Computed values

Within r²SCAN+rVV10, La₃Pd₃Te₄ [I4̄3d] is found to have a bulk modulus K of 82 GPa. Nb12AuAl3 [Pmmm] was studied in r2SCAN, where its per-atom electron population of the occupied Nb(4d) states equals 4.3, its barycentre of the filled part of the Nb 4d band referenced to the Fermi energy equals -1.89 eV, its per-atom electron population of the occupied Au(5d) states equals 9.3, its barycentre of the filled part of the Au 5d band referenced to the Fermi energy equals -5.86 eV, its per-atom electron population of the occupied Al(3p) states equals 2.2 and its barycentre of the filled part of the Al 3p band referenced to the Fermi energy equals -2.54 eV. Pt₂HfGa [P6₃/mmc] was studied in r2SCAN, where its principal EFG component V_zz at the Hf site equals -16.3 ×10²¹ V/m², its electric field gradient asymmetry η at the hafnium nucleus equals 0.00, its Hf NQCC (absolute value) equals 1328 MHz, its highest pure quadrupole resonance frequency of hafnium equals 285 MHz, its principal EFG component V_zz at the Ga site equals 11.4 ×10²¹ V/m² and its electric field gradient asymmetry η at the gallium nucleus equals 0.00. Within r2SCAN, Ca₃Ce₂HfN₆ [C2/m] is found to have an energy above the hull (EAH) of 16 meV atom⁻¹, a cohesive energy of the solid of 5.71 eV per atom, a ρ of 6.23 g/cm³ and an E_form (SOC) of -1.606 eV per atom. La₃IrIn₃Si₂ [P6̄2m] was studied in r2SCAN, where its In NQCC (absolute value) equals 289 MHz, its highest pure quadrupole resonance frequency of indium equals 47.8 MHz, its principal EFG component V_zz at the Si site equals -4.61 ×10²¹ V/m² and its electric field gradient asymmetry η at the silicon nucleus equals 0.00. Within r2SCAN, BaAu5 [P6/mmm] is found to have an interband ε_2 at 3 eV of 7.2 and an interband ε_2 at 5 eV of 5.9. LiCaCoF₆ [C2/c] was studied in r²SCAN+U, where its E_form equals -3.09 eV per atom. Li₂NpF₈ [I4/mmm] was studied in r²SCAN+U, where its magnitude of the spin contribution to the neptunium magnetic moment in the presence of SOC equals 0.86 μ_B and its total spin moment M_spin with spin–orbit coupling (SOC) equals 0.91 μB per formula unit. Pd₈GaSn₂ [Immm] was studied in r2SCAN, where its lightness (L*) equals 80, its CIE 1976 a* coordinate equals 1, its CIE b* equals 6 and its metric chroma C*_ab equals 6. Within r2SCAN, LaAg₄Al [F4̄3m] is found to have a mean atoms-in-molecules (AIM) charge on La of 1.50 e, a mean atoms-in-molecules (AIM) charge on Ag of -0.36 e and a mean atoms-in-molecules (AIM) charge on Al of -0.07 e. Within r2SCAN, Y₄RuPt₃ [P4/mmm] is found to have a nearest-neighbour Y–Ru distance of 2.95 Å and a nearest-neighbour Y–Pt distance of 3.00 Å. Within r2SCAN, NiCuGa₄ [I4/mcm] is found to have a mean atoms-in-molecules (AIM) charge on Ni of -0.56 e, a mean atoms-in-molecules (AIM) charge on Cu of -0.17 e and a mean atoms-in-molecules (AIM) charge on Ga of 0.18 e.